First-principles data

According to transition-state theory on r²SCAN+rVV10, the reaction [C2H6N]* + MoCl5 → Cl* + [C2H6N]MoCl4 at a full inhibitor layer of (dimethylamino)trimethylsilane (bound by SiMe3(NMe2) + F* → C2H6N* + SiC3H9F; 2.5 per nm²) on amorphous HfO2 with 6.7 F per nm² (1.19 nm² cell, gas at 10 Pa) (remark: not checked against measurements; an unconfirmed saddle; in the adsorbed product the ligand only bridges to the surface; one patch of a glass that a learned potential made; other bonds change too; the slab has a lower form; with estimated vibrations) has a log10 of the net rate per site in s⁻¹ at 250 °C, ignoring competing reactions of 2.6, a log10 of the net rate per site in s⁻¹ at 400 °C, ignoring competing reactions of 1.7 and a log10 of the net rate per site in s⁻¹ at 550 °C, ignoring competing reactions of 1.1.
At the transition-state theory on r²SCAN+rVV10 level, the reaction [C4H7O]* + Mo(CO)6 → [C4H7O]Mo(CO)5* + CO at a full inhibitor layer of butanal (bound by butanal → C4H7O* + ½ H2; 5.6 per nm²) on clean (100) surface of TiN (at a gas pressure of 10 Pa, in a 1.78 nm² simulation cell) (remark: not checked against measurements; an unconfirmed saddle; the separated products may be too high; with estimated vibrations) shows a log10 of the net rate per site in s⁻¹ at 150 °C, ignoring competing reactions of -26.3, a log10 of the net rate per site in s⁻¹ at 250 °C, ignoring competing reactions of -21.7 and a log10 of the net rate per site in s⁻¹ at 350 °C, ignoring competing reactions of -18.5.